Computed values

reactant-side complex in the gas-phase protolytic ligand exchange TiBr4 + CH3CH(CH3)OH → Ti(CH3CH(CH3)O)Br3 + HBr, total electron spin 0; ωB97X-D3(BJ); relative entropy at 298 K and 1 bar (vs. separated reactants) -163.2 J/(mol K); net Hirshfeld charge on the first reactant moiety -0.22 e
gas-phase MoO2Br2···AlH(CH3)2 adduct formed prior to ligand exchange to MoH(O)2Br and Al(CH3)2Br, total electron spin 0; ωB97X-D3(BJ); relative entropy at 298 K and 1 bar (vs. separated reactants) -182.7 J/(mol K); d(Mo–Al) of the additional bond between the reactants 2.85 Å; Mayer bond index of the additional Mo–Al bond joining the two reactants 0.18; d(O–Al) of the additional bond between the reactants 1.95 Å; Mayer bond index of the additional O–Al bond joining the two reactants 0.48; net Hirshfeld charge on the first reactant moiety 0.09 e
prereaction complex for the insertion SiH2Cl2(g) + SiH2(g) → SiH3SiHCl2(g), total electron spin 0; ωB97X-D3(BJ); relative entropy at 298 K and 1 bar (vs. separated reactants) -136.1 J/(mol K); d(Cl–Si) of the additional bond between the reactants 2.49 Å; Mayer bond index of the additional Cl–Si bond joining the two reactants 0.42; net Hirshfeld charge on the first reactant moiety 0.17 e
product-side complex in the gas-phase protolytic ligand exchange Rh(CH2CHCH2)3 + HCl → Rh(CH2CHCH2)2Cl + CH3CHCH2, total electron spin 0; ωB97X-D3(BJ); relative entropy at 298 K and 1 bar (vs. separated reactants) -143.7 J/(mol K); net Hirshfeld charge on the first reactant moiety 0.34 e
reactant complex of the gas-phase reaction Hf(CH3O)(MeCp)2(CH3) + Si(OH)(NH2)3 → Hf(OSi(NH2)3)(MeCp)2(CH3) + CH3OH, singlet; second reactant: a molecular model of a silanol on nitride; surface modeled: silicon nitride; ωB97X-D3(BJ); relative entropy at 298 K and 1 bar (vs. separated reactants) -199.5 J/(mol K); net Hirshfeld charge on the first reactant moiety 0.07 e
intermediate minimum on the potential energy surface for the gas-phase ligand exchange ScBr3 + AlH3 → ScHBr2 + AlH2Br, S = 0, new bonds formed and old bonds not yet broken; ωB97X-D3(BJ); relative entropy at 298 K and 1 bar (vs. separated reactants) -137.3 J/(mol K); d(Sc–Al) of the additional bond between the reactants 3.05 Å; Mayer bond index of the additional Sc–Al bond joining the two reactants 0.21; net Hirshfeld charge on the first reactant moiety 0.05 e
reactant complex of the gas-phase abstraction TaH3Cp2 + H → TaH2Cp2 + H2, multiplicity: doublet; ωB97X-D3(BJ); relative entropy at 298 K and 1 bar (vs. separated reactants) -63.7 J/(mol K); net Hirshfeld charge on the first reactant moiety -0.02 e; N_α − N_β on the first reactant fragment 0.04
product complex of the gas-phase protolysis Mo(CH2CHCH2)Cp(CO)2 + CH3OH → Mo(CH2CHCH2)(CH3O)(CO)2 + CpH, total electron spin 0; ωB97X-D3(BJ); relative entropy at 298 K and 1 bar (vs. separated reactants) -173.2 J/(mol K); net Hirshfeld charge on the first reactant moiety 0.32 e
the reactant complex of the gas-phase oxidative addition RhCl(CO)2 + CH4 → RhH(CH3)Cl(CO)2, singlet; ωB97X-D3(BJ); relative entropy at 298 K and 1 bar (vs. separated reactants) -133.8 J/(mol K); d(Rh–H) of the additional bond between the reactants 2.09 Å; Mayer bond index of the additional Rh–H bond joining the two reactants 0.13; net Hirshfeld charge on the first reactant moiety -0.10 e
encounter complex in the gas-phase addition reaction of WO2Cl2 with CH3OH yielding WO(CH3O)(OH)Cl2, total electron spin 0; ωB97X-D3(BJ); relative entropy at 298 K and 1 bar (vs. separated reactants) -157.1 J/(mol K); net Hirshfeld charge on the first reactant moiety -0.26 e
pre-reaction complex of the gas-phase reaction MoOF4 + Si(OH)(OSiH3)3 → Mo(OSi(OSiH3)3)(OH)F4, singlet; second reactant: a molecular model of a lone silanol; surface modeled: silica; ωB97X-D3(BJ); relative entropy at 298 K and 1 bar (vs. separated reactants) -194.9 J/(mol K); net Hirshfeld charge on the first reactant moiety -0.10 e
product complex of the gas-phase protolysis IrF6 + HN(CH3)2 → Ir(N(CH3)2)F5 + HF, quartet spin state; ωB97X-D3(BJ); relative entropy at 298 K and 1 bar (vs. separated reactants) -115.4 J/(mol K); net Hirshfeld charge on the first reactant moiety -0.51 e; N_α − N_β on the first reactant fragment 2.09